Computed values

HSE06 hybrid DFT gives Tl₃MoF₆ (#12) (wavelength: 193) a refractive index at 193 nm on HSE06's bands of 1.98 and a birefringence at 193 nm on HSE06's bands of 0.567. HSE06 hybrid DFT predicts that Hg2CdS3 (C2) (wavelength: 193) has a refractive index at 193 nm on HSE06's bands of 2.13 and a birefringence at 193 nm on HSE06's bands of 0.160. HSE06 hybrid DFT predicts that MnFeTi2O6 (R3) (wavelength: 193) has a refractive index at 193 nm on HSE06's bands of 2.54 and a birefringence at 193 nm on HSE06's bands of 0.134. HSE06 hybrid DFT gives Nb₃O₇F (#59) (wavelength: 193) a refractive index at 193 nm on HSE06's bands of 2.68 and a birefringence at 193 nm on HSE06's bands of 0.496. HSE06 hybrid DFT gives NaTaO3 (R-3c) (wavelength: 193) a refractive index at 193 nm on HSE06's bands of 2.34 and a birefringence at 193 nm on HSE06's bands of 0.073. HSE06 hybrid DFT predicts that rock-salt ZnS (Fm-3m) (wavelength: 193) has a refractive index at 193 nm on HSE06's bands of 2.02 and a birefringence at 193 nm on HSE06's bands of 0.000. HSE06 hybrid DFT gives Li3LuAt6 (P312) (wavelength: 193) a refractive index at 193 nm on HSE06's bands of 2.36 and a birefringence at 193 nm on HSE06's bands of 0.172.